We ran HSE06 on O-vacancy defect near the interface of an amorphous Al2O3 film on amorphous InGaZn4O7 (3.0 Å into the amorphous Al2O3 from interface 2, at a site bonded to 3 Al) (remark: one site in one model; this method missed its lab check) and found that its one third of the trace of the 27Al hyperfine tensor A, atom with the most spin, charge state +1 is 395.2 MHz.

We ran HSE06 on O-vacancy defect near the interface of an amorphous Al2O3 film on amorphous InGa3Zn2O8 (5.2 Å into the amorphous Al2O3 from interface 1, at a site bonded to 4 Al) (remark: one site in one model; this method missed its lab check) and found that its one third of the trace of the 27Al hyperfine tensor A, atom with the most spin, charge state +1 is 564.7 MHz.

We ran HSE06 on V_O near the Al2O3/4H-SiC(0001) interface (5.4 Å into the amorphous Al2O3 from interface 1, the Si face, (0001), of 4H-SiC against Al2O3, at a site bonded to 3 Al) (remark: one site in one model; this method missed its lab check) and found that its one third of the trace of the 27Al hyperfine tensor A, atom with the most spin, charge state +1 is 429.9 MHz.

When an O vacancy near the interface of amorphous Al2O3 on bixbyite In2O3(001) (1.9 Å into the amorphous Al2O3 from interface 2, at a site bonded to 3 Al) is calculated with HSE06 (remark: one site in one model; this method missed its lab check), the one third of the trace of the 27Al hyperfine tensor A, atom with the most spin, charge state +1 is 701.4 MHz.